Calculated properties

DFT-PBEsol gives rhombohedral KF2 (R-3m, rhombohedral) a static dielectric constant of 7.5.
DFT-HSE06 predicts that trigonal RbZnGaBr6 (P312, trigonal) has an elastic constant C33 of 16.86 GPa, an elastic constant C44 of 5.16 GPa, a Poisson's ratio (Hill average) of 0.322, a longitudinal speed of sound in a polycrystal of 2.546 km/s, a transverse speed of sound in a polycrystal of 1.304 km/s and an elastic Debye temperature of 134.3 K.
DFT-PBEsol gives GeSe2O6 (P21/c) (+1% biaxial strain in the (100) plane, other dimensions held) a static dielectric constant of 8.3.
RS-DDH gives orthorhombic GaAl2P3 (Imm2, orthorhombic) (+2% biaxial strain in the (001) plane) a calculated smallest direct gap of 2.598 eV.
DFT-r2SCAN gives orthorhombic ScCoIr2B2 (Cccm, orthorhombic) (-2% biaxial strain in the (010) plane) a longest distance from Sc to its first shell of neighbours of 3.098 Å and a strain normal to the (010) plane of 1.666 %.
DFT-PBEsol gives tetragonal MgTl2SiSe4 (I-42m, tetragonal) (-1% biaxial strain in the (001) plane) a calculated smallest direct gap of 0.429 eV.
In the lab, CdSe (F-43m) shows a band gap of 1.7 eV (zincblende, 300 K). DFT-PBEsol predicts that zinc-blende CdSe has a calculated band gap of 0.47 eV.
r2SCAN+D3(BJ) predicts that YAuSTe (R-3m) has a lowest optical phonon at the zone centre (negative if imaginary) of -40.47 cm⁻¹, a mean electronic relative permittivity of 10.39 and a long-wavelength refractive index (mean over directions) of 3.224.